Sr2STe in P4/mmm
functional: r2SCAN
lowest optical-branch frequency at the BZ center (negative for an imaginary mode): 54.50 cm-1

Ag2 Hg1 S4 Si1 in I-42m
functional: LDA
remark: doubtful: the gap is so narrow that the bands may be inverted
conduction-band effective mass: 0.12 mₑ